Calculated properties

With HSE06 on r²SCAN geometries, we obtain for an O atom (bonded to 3 Ga; 3.40 Å from the defect) at an O vacancy (charge 0; the missing O was bonded to 3 Ga; nearest metals Ga at 1.5 Å, Ga at 1.7 Å, Ga at 2.4 Å, Ga at 3.1 Å and Ga at 3.4 Å) in amorphous Ga-Zn oxide (Ga:Zn = 5:1) (remark: such values missed their lab check; a learned potential made the glass) a ¹⁷O C_Q of 5.89 MHz.
Calculations on P on N's site next to interstitial F in wurtzite GaN [P63mc] (charge +1, Cs symmetry, atom: the defect's P, with 1 F and 3 Ga as neighbours) with r²SCAN yield an on-site IFC along the stiffest principal axis (rest of the lattice fixed) of 27.6 eV/Å², a self-force constant along the middle principal axis with the rest of the lattice frozen of 21.3 eV/Å² and an on-site force constant along the softest direction (all other atoms fixed) of 17.5 eV/Å².
With HSE, we obtain for Ba on Hf's site next to interstitial F in monoclinic HfO2 [P21/c] (charge 0, spin 1/2, about C1 symmetry, nucleus: O with 3 Hf at 2.06 to 2.18 Å and 1 Ba at 2.52 Å, 4.79 Å from the atom with the most spin) (remark: a lower, rearranged state exists) a Fermi contact hyperfine coupling a_iso of ¹⁷O of -5.12 MHz, a ¹⁷O dipolar hyperfine coupling T (A∥ = a_iso + 2T) of -2.44 MHz, an oxygen-17 quadrupole coupling constant (QCC) of 0.42 MHz, a quadrupole asymmetry parameter of 0.86, a Voronoi spin population of the atom of 0.014 electrons and a l = 0 projected spin population in the atom's PAW sphere of 0.001 electrons.
Calculations on HfS2 (P-3m1) with N on 5.56% of the S sites (1.7×10²¹ cm⁻³) (bulk layered crystal, periodic array of neutral dopants, at the undoped r2SCAN+rVV10 lattice, no spin-orbit coupling) with TASK on r²SCAN+rVV10 geometries (remark: the same calculation in HSE06 missed its lab check) yield a calculated hole-induced band gap change in the pristine host (jellium model, equal carrier density) of 0.064 eV, a conductivity effective mass of the undoped host with an equal hole concentration in jellium of 0.971 m_0 and an unscreened Drude plasma frequency of the pure host with equivalent jellium-compensated hole doping of 1.53 eV.
With LAK with a full core hole on r²SCAN geometries, we obtain for an O atom (of a hydroxyl; neighbours In at 2.25 Å (which has 5 O), In at 2.27 Å (5 O), In at 2.51 Å (7 O); H at 0.979 Å; 0.98 Å from the defect) at interstitial H (charge +1; as a hydroxyl; nearest metals Zn at 2.5 Å, In at 2.5 Å, In at 2.8 Å, In at 2.9 Å and Ga at 2.9 Å) in amorphous multicomponent oxide with In, Ga and Zn cations in a mole ratio of 3:1:2 (remark: such values missed their lab check; a learned potential made the glass) an O K-edge XAS onset shift vs. the same atom in the defect-free structure of 2.12 eV and a shift in the center of gravity of the O K-edge absorption relative to the same atom without the defect of 0.67 eV.
With RPBE//rev-vdW-DF2, we obtain for CH3CHCHC(CH3)O(ads) on NiAl(100) with Al termination (remark: the same calculation in rev-vdW-DF2 missed its lab check) an E_ads (negative if bound) of -2.10 eV and a formation energy relative to CH4(g), H2O(g) and H2(g) of 3.86 eV.
Calculations on gaseous ZnMe(NEtMe) (name: (ethylmethylamido)(methyl)zinc) with binary-encounter-Bethe (BEB) theory on G0W0 levels//ωB97X-D3(BJ) (remark: not checked against measurements) yield a total ionization cross section at an incident electron energy of 8 eV of 0.0491 Å², a total ionization cross section at an incident electron energy of 10 eV of 0.435 Å², a total ionization cross section at an incident electron energy of 12 eV of 1.04 Å², a total ionization cross section at an incident electron energy of 15 eV of 2.73 Å², a total ionization cross section at an incident electron energy of 20 eV of 6.40 Å² and a total ionization cross section at an incident electron energy of 30 eV of 11.8 Å².
Calculations on SiI2 on the Mo/Si-terminated (110) surface of tetragonal MoSi2 with detailed balance with unit sticking on rev-vdW-DF2 (remark: this method missed its lab check on binding energies; some starts fell apart, so it may be short-lived) yield a log10 k_des (s⁻¹) at 200 °C of -18.0, a log10 k_des (s⁻¹) at 300 °C of -11.9 and a log10 k_des (s⁻¹) at 400 °C of -7.7.